| Formula | Symmetry | Method | Result |
|---|---|---|---|
| W₂C (ditungsten carbide) | No. 60 | r2SCAN meta-GGA | average on-site IFC (W) 280 N/m; average on-site IFC (C) 315 N/m |
| K₂B₁₂H₁₂ (potassium dodecahydro-closo-dodecaborate) | No. 202 | r2SCAN meta-GGA | average on-site IFC (K) 21 N/m; average on-site IFC (B) 446 N/m; average on-site IFC (H) 152 N/m |
| Sr₂Sc₂(B₂O₅)(BO₃)₂ | No. 2 | r2SCAN meta-GGA | average on-site IFC (Sr) 116 N/m; average on-site IFC (Sc) 265 N/m; average on-site IFC (B) 610 N/m; average on-site IFC (O) 327 N/m |
| CsNO₂ (cesium nitrite) | No. 152 | r2SCAN meta-GGA | average on-site IFC (Cs) 30 N/m; average on-site IFC (N) 578 N/m; average on-site IFC (O) 330 N/m |
| Sr₂LaCoMnO₇ | No. 8 | r2SCAN+U | average on-site IFC (Sr) 122 N/m; average on-site IFC (La) 172 N/m; average on-site IFC (Co) 347 N/m; average on-site IFC (Mn) 325 N/m; average on-site IFC (O) 128 N/m |
| NiSO4 | P21/m | r2SCAN+U+rVV10 | average on-site IFC (Ni) 191 N/m; average on-site IFC (S) 1188 N/m; average on-site IFC (O) 364 N/m |
| delta-cesium lead iodide | - | r2SCAN+rVV10 | average on-site IFC (Cs) 23 N/m; average on-site IFC (Pb) 54 N/m; average on-site IFC (I) 35 N/m |
| BaTe3 | P-421m | r2SCAN+rVV10 | average on-site IFC (Ba) 43 N/m; average on-site IFC (Te) 74 N/m |
| CoPtF₆ | No. 148 | r2SCAN+U | average on-site IFC (Co) 198 N/m; average on-site IFC (Pt) 821 N/m; average on-site IFC (F) 161 N/m |
| MgGeP₂ (magnesium germanium phosphide) | No. 122 | r2SCAN meta-GGA | average on-site IFC (Mg) 103 N/m; average on-site IFC (Ge) 210 N/m; average on-site IFC (P) 173 N/m |
| Y₂ZnS₄ thiospinel | - | r2SCAN meta-GGA | average on-site IFC (Y) 149 N/m; average on-site IFC (Zn) 71 N/m; average on-site IFC (S) 109 N/m |
| CdZnSeS | P3m1 | r2SCAN meta-GGA | average on-site IFC (Cd) 99 N/m; average on-site IFC (Zn) 93 N/m; average on-site IFC (Se) 124 N/m; average on-site IFC (S) 138 N/m |
| Ni(BF₄)F | No. 15 | r2SCAN+U | average on-site IFC (Ni) 233 N/m; average on-site IFC (B) 581 N/m; average on-site IFC (F) 213 N/m |
| IrP₃O₉ | No. 2 | r2SCAN meta-GGA | average on-site IFC (Ir) 584 N/m; average on-site IFC (P) 1007 N/m; average on-site IFC (O) 404 N/m |
| HfVGe | No. 139 | r2SCAN meta-GGA | average on-site IFC (Hf) 190 N/m; average on-site IFC (V) 169 N/m; average on-site IFC (Ge) 201 N/m |
| Zr₉V₄S | No. 63 | r2SCAN meta-GGA | average on-site IFC (Zr) 105 N/m; average on-site IFC (V) 91 N/m; average on-site IFC (S) 125 N/m |
| MnPd₂ | No. 62 | r2SCAN meta-GGA | average on-site IFC (Mn) 105 N/m; average on-site IFC (Pd) 131 N/m |
| γ-sodium ferrite | - | r2SCAN+U | average on-site IFC (Na) 61 N/m; average on-site IFC (Fe) 351 N/m; average on-site IFC (O) 202 N/m |
| zinc-blende ZnSe | F-43m | r2SCAN meta-GGA | average on-site IFC (Zn) 99 N/m; average on-site IFC (Se) 141 N/m |
| TlLuSe₂ | No. 166 | r2SCAN+rVV10 | average on-site IFC (Tl) 26 N/m; average on-site IFC (Lu) 118 N/m; average on-site IFC (Se) 90 N/m |
| IrF₃ (iridium trifluoride) | No. 167 | r2SCAN meta-GGA | average on-site IFC (Ir) 597 N/m; average on-site IFC (F) 184 N/m |
| SrCO3 | P21/m | r2SCAN meta-GGA | average on-site IFC (Sr) 111 N/m; average on-site IFC (C) 900 N/m; average on-site IFC (O) 382 N/m |
| ordered CdTe₀.₈₇₅Se₀.₁₂₅ | No. 216 | r2SCAN+rVV10 | average on-site IFC (Cd) 77 N/m; average on-site IFC (Te) 107 N/m; average on-site IFC (Se) 100 N/m |
| Ge2TeS2 | Cc | r2SCAN+rVV10 | average on-site IFC (Ge) 166 N/m; average on-site IFC (Te) 93 N/m; average on-site IFC (S) 126 N/m |